DFT results

* Zn₂Cr [C2/m]: DFT (r2SCAN) total magnetic moment per atom 0.0 μ_B/atom
* C18H42O2OsP2 [P-1]: r2SCAN+rVV10 K0 12 GPa